DFT results

DFT-r2SCAN gives Ca3ZrO5 (calcium zirconium oxide) (space group Pmc2_1) (spin polarisation off) a density of 3.96 g/cm³ and a cohesive energy of 6.30 eV/atom. DFT-r2SCAN gives NiTi2V2N3 (nickel titanium vanadium nitride) (space group P3) a density of 6.20 g/cm³, an energy above competing phases of 74 meV/atom, a cohesive energy of 6.04 eV/atom and a states at Fermi level of 0.56 per eV per atom. Experimentally, Li2SiF6 (P321) has a density of 2.8 g/cm³ (hexagonal). DFT-r2SCAN predicts that lithium fluorosilicate (Li2SiF6) (space group P321) has a density of 2.99 g/cm³, an energy above competing phases of -78 meV/atom and a cohesive energy of 4.84 eV/atom. In experiments on Ba2PI (R-3m), the density is 4.48 g/cm³ (anti-α-NaFeO2 type). DFT-r2SCAN predicts that Ba2PI (space group R-3m) has a density of 4.40 g/cm³ and a cohesive energy of 3.89 eV/atom. DFT-r2SCAN gives Ba3LaCuAs4 (barium lanthanum copper arsenide) (space group P4/mmm) a density of 5.16 g/cm³, an energy above competing phases of 252 meV/atom, a cohesive energy of 3.86 eV/atom and a states at Fermi level of 0.09 per eV per atom. DFT-r2SCAN predicts that Pa2GaAs (protactinium gallium arsenide) (space group Cmcm) has a density of 10.64 g/cm³, an energy above competing phases of 98 meV/atom, a cohesive energy of 5.28 eV/atom and a states at Fermi level of 1.07 per eV per atom. r2SCAN+rVV10 predicts that RuNbO5 (ruthenium niobium oxide) (space group C2) has a density of 5.80 g/cm³, an energy above competing phases of 47 meV/atom and a cohesive energy of 5.92 eV/atom. r2SCAN+rVV10 gives Si2CO2 (space group Cmc21) a density of 2.95 g/cm³, an energy above competing phases of 164 meV/atom and a cohesive energy of 6.41 eV/atom. DFT-r2SCAN predicts that AgScMoO5 (space group P63/mmc) has a density of 4.31 g/cm³, an energy above competing phases of 45 meV/atom and a cohesive energy of 5.63 eV/atom. r2SCAN+rVV10 gives ScAg3Sb2 (scandium silver antimonide) (space group P4/nmm) a density of 8.22 g/cm³, an energy above competing phases of 45 meV/atom, a cohesive energy of 3.55 eV/atom and a states at Fermi level of 0.22 per eV per atom. r2SCAN+rVV10 gives BaWC2 (space group I4/mmm) a density of 7.24 g/cm³, an energy above competing phases of 285 meV/atom, a cohesive energy of 6.39 eV/atom and a states at Fermi level of 0.21 per eV per atom. DFT-r2SCAN gives TaRh3Si (tantalum rhodium silicide) (space group Pnma) a density of 11.78 g/cm³, an energy above competing phases of 197 meV/atom, a cohesive energy of 6.36 eV/atom and a states at Fermi level of 0.53 per eV per atom. DFT-r2SCAN gives Zn3BN3 (space group P31c) a density of 4.72 g/cm³, an energy above competing phases of 79 meV/atom and a cohesive energy of 3.90 eV/atom. DFT-r2SCAN predicts that LaSn3Si3 (lanthanum tin silicide) (space group P3) has a density of 5.58 g/cm³, an energy above competing phases of 55 meV/atom, a cohesive energy of 4.22 eV/atom and a states at Fermi level of 0.36 per eV per atom. DFT-r2SCAN predicts that LiCr4GaC2 (lithium chromium gallium carbide) (space group Pmma) has a density of 5.55 g/cm³, an energy above competing phases of 104 meV/atom, a cohesive energy of 4.19 eV/atom and a states at Fermi level of 0.39 per eV per atom. r2SCAN+U predicts that Ni3MnFeGaO8 (space group R3m) has a density of 5.68 g/cm³ and an energy above competing phases of 7 meV/atom.